Calculated properties

We ran r2SCAN+D4 on C₂Te₂F₆ (space group P2₁/c, #14) and found that its lattice energy is 63.7 kJ mol⁻¹.
We ran r2SCAN+D4 on C₂H₆S₂ (space group P2₁/c, #14) and found that its lattice energy is 53.7 kJ mol⁻¹.
We ran r2SCAN+rVV10 on As4S5 (space group P21/m) and found that its lattice energy is 143.7 kJ mol⁻¹ and its E_latt (no dispersion correction) is 56.9 kJ mol⁻¹.
We ran r2SCAN+D4 on C₁₂N₂Br₂F₈ (space group P2₁/c, #14) and found that its lattice energy is 136.7 kJ mol⁻¹.
We ran r2SCAN+D4 on C₄HN₅ (space group P2₁/c, #14) and found that its lattice energy is 105.0 kJ mol⁻¹.
When C₁₂TeF₁₀ (space group P2₁, #4) is calculated with r2SCAN+D4, the lattice energy is 108.1 kJ mol⁻¹.
We ran r2SCAN+rVV10 on senarmontite (Sb₂O₃) and found that its lattice energy is 228.5 kJ mol⁻¹.
When P₂Cl₄ (space group P2₁/c, #14) is calculated with rev-vdW-DF2, the lattice energy is 68.9 kJ mol⁻¹.
When C₃H₉O₃NS (space group P2₁2₁2₁, #19) is calculated with r2SCAN+D4, the lattice energy is 309.7 kJ mol⁻¹.
When C₂H₆Te₂ (space group C2/c, #15) is calculated with r2SCAN+D4, the lattice energy is 74.6 kJ mol⁻¹.
We ran r2SCAN+D4 on PtC8S4F12 (space group P21/c) and found that its lattice energy is 117.5 kJ mol⁻¹.